DFT results

Compound	Space group	Method	Calculated band gap [eV]
BiCoInNi3	P-6m2	HISS+SOC	0.00